r2SCAN+U predicts that orthorhombic Sr4NiRuO8 (space group Cmmm, orthorhombic) has a calculated band gap of 0.0 eV.
r2SCAN+rVV10 predicts that La6SbSe3S2 (space group C2/m) has an avg. Im ε_inter for λ from 800 to 2500 nm of 9.9.
r²SCAN gives monoclinic Ba3Sb2(PO4)4 (space group C2/c, monoclinic) a ΔE_hull of 0.0 meV atom⁻¹, an atomization energy per atom of 5.44 eV atom⁻¹, a crystallographic density D_x of 4.60 g/cc and a SOC-corrected formation energy of -2.631 eV atom⁻¹.
r²SCAN predicts that HfCu2Au8 (space group C2/m) has an Im ε_inter at ħω = 3 eV of 13 and an Im ε_inter at ħω = 5 eV of 6.7.